Formula; Space group; Case; measured; Theory; Remark; Result
GaAl2P2Sb; No. 119; Zn substitutional on Al, 1 in 10; -; HSE06; doubtful; "calculated widest band gap in the vicinity of the Fermi level 0.972 eV; total spin magnetic moment of the cell 0.250 μ_B; maximum atom-resolved spin moment 0.042 μ_B"
Zn7S4Te3; R3m; neutral Zn vacancy (site 3 of 7), 42-atom cell; -; r2SCANh; doubtful: the moment doesn't fit the electron count, so bands are partly filled on this k-mesh; "calculated widest band gap in the vicinity of the Fermi level 1.690 eV; calculated HOMO-LUMO energy gap ΔE_HL 0.000 eV; total spin magnetic moment of the cell 1 μ_B; maximum atom-resolved spin moment 0.177 μ_B"
beta-K2SO4-type barium orthosilicate; -; Sc substitutional on Ba (20-fold site), 1 in 8; -; DD-PBE0; -; "calculated widest band gap in the vicinity of the Fermi level 3.670 eV; calculated HOMO-LUMO energy gap ΔE_HL 2.897 eV; total spin magnetic moment of the cell 1 μ_B; maximum atom-resolved spin moment 0.559 μ_B"
magnesium orthosilicate; No. 164; -; Mg2SiO4 (forsterite, Pnma): band gap 8.7 eV (300 K, normal-incidence specular reflectance); HSE06; -; "calculated widest band gap in the vicinity of the Fermi level 6.662 eV; calculated HOMO-LUMO energy gap ΔE_HL 6.662 eV"